DFT results

* CdMg4S5 in R3m, #160: DFT-PBEsol volume per atom 23.0 Å3/atom
* Ca4Fe8NiO17 in P1, #1: PBE+U a 6.038 angstrom, b-axis length 6.050 angstrom, cell length c 11.49 angstrom